Within PBEsol, monoclinic Ba4Si2Te7S [Pm] is found to have a heat of formation of -1.14 eV/atom.

The (101) surface plane of tetragonal In5TiSc4 [P4/mmm] (9.3 Å thick layer) was studied in r2SCAN+rVV10 (remark: doubtful), where its magnetization M equals 0.02 μB per atom.

Within PBEsol, CrMn2Ni [P4/mmm] (remark: doubtful) is found to have a volume per atom of 11.3 Å³ per atom.

Within r2SCAN+SOC, the (110) surface plane of cubic RhMoTaTi [F-43m] (4.4 Å thick layer) is found to have a surface formation energy of 2.55 J/m2.

Within PBEsol, Co_{Mn} in cubic Mn4MoV [F-43m] (sublattice concentration 1/16) is found to have a density of states within about 0.4 eV of the Fermi energy of 1.382 states/eV per atom.

Within PET-OMat-S (machine-learned potential), Hf2ZrNi [Pnma] is found to have a heat of formation of -0.24 eV/atom.

Within r2SCAN, neutral Vac_{Ge} in cubic W3Ge [Pm-3n] (32-atom simulation cell, W-rich chemical potentials) is found to have a ΔE_f of 2.49 eV.

Within r2SCAN+D3(BJ), Nb_{Ta} in trigonal Pt2TaSe6 [P-3m1] (sublattice concentration 1/4) is found to have a lattice parameter along the a axis of 3.644 Å, a unit cell dimension c of 17.25 Å, an average nearest-neighbor distance at the 6-coordinate dopant site of 2.637 Å and a ΔV_atom/V_atom of -0.037 %.

Within PBEsol, Sr_{K} in triclinic K2B2S7 [P-1] (sublattice concentration 1/8) is found to have a ΔE_sub of -0.51 eV.

Within PET-OMat-S (machine-learned potential), orthorhombic CoIr6Ru5 [Immm] is found to have a volume per atom of 13.9 Å³ per atom.

Within r2SCAN, the (100) surface plane of orthorhombic Cu2SiTe3 [Imm2] (8.4 Å thick layer) is found to have an average nearest-neighbour interatomic distance of 2.516 Å, a film thickness t from the outermost nuclear positions of 6.952 Å and a shortest interatomic distance of 2.478 Å.

The (100) surface plane of tetragonal CoZrHfSi2 [I-4m2] (7.6 Å thick layer) was studied in optB86b-vdW (remark: doubtful: it includes the strain energy of another functional's geometry), where its surface formation energy equals 1.82 J/m2.